First-principles data

r²SCAN run on cubic AlMo3 in Pm-3n finished: bulk modulus from uniform scaling of the cell at fixed fractional coordinates = 235 GPa
r²SCAN run on Ni3Al in Pm-3m (remark: run without spin, though r2SCAN would give the crystal moments) finished: bulk modulus from uniform scaling of the cell at fixed fractional coordinates = 203 GPa
r²SCAN run on hexagonal AlCTi2 in P63/mmc finished: bulk modulus from uniform scaling of the cell at fixed fractional coordinates = 170 GPa
r²SCAN run on Ti35Al15N50 (amorphous), nspin = 1 (remark: not checked against measurements; a learned potential made the glass; rough, from one cell) finished: bulk modulus = 170 GPa